First-principles data

r2SCAN with semicore states run on InGaZnO4 in a low-density amorphous state at 5.24 g/cm³, O atom (bonded to 1 In, 1 Ga and 1 Zn at 1.83 to 2.12 Å), defect-free quenched configuration #5 (remark: such values missed their lab check; a learned potential made the glass) finished: ¹⁷O C_Q = 5.68 MHz
transition-state theory on r2SCAN+rVV10 run on amorphous SiO2 surface with an OH density of 4.1 nm⁻², reaction O-H* + O-MoCl4* → (O)2MoCl3* + HCl (later ligand exchange; following O-H* + MoCl5 → O-MoCl4* + HCl; the grafted Mo is bonded to one O and one OH of the surface), cell cross-section 1.45 nm² parallel to the surface (remark: this method missed its lab check on barriers; a higher saddle may lie on the way; one patch of a glass that a learned potential made; the products lie above the transition state) finished: log10 k (k in s⁻¹) at 100 °C = 6.3, log10 k (k in s⁻¹) at 200 °C = 7.5, log10 k (k in s⁻¹) at 300 °C = 8.3, log10 k (k in s⁻¹) at 400 °C = 8.8